Calculated properties

Mn₂As (dimanganese arsenide) (space group No. 216), (110) facet, 9.7 Å slab by PBEsol (remark: doubtful) → net spin moment 0.31 μ_B/atom
Fe (space group Fm-3m), (001) surface, 10.2 Å film by LDA (remark: doubtful) → net spin moment 1.11 μ_B/atom
RbCrVCl₆, (112̄0) surface slab, thickness t ≈ 9 Å by HSE06 → net spin moment 0.67 μ_B/atom
SrIrCuO₅(010) (space group No. 15), 9.4 Å slab by r2SCAN → net spin moment 0.13 μ_B/atom